DFT-HSE06 run on tetragonal TaPd (No. 129), substitutional yttrium on the palladium site (Y_Pd), 1 out of 16 finished: N(E) within ~0.4 eV of EF = 0.501 states/eV per atom
DFT-PBEsol run on Hf3Nb3Pd4Al6 (Amm2) finished: N(E) within ~0.4 eV of EF = 0.579 states/eV per atom, ΔE_mix vs. P-62m Hf3Pd2Al3 and P-62m Nb3Pd2Al3 = 13.14 meV atom⁻¹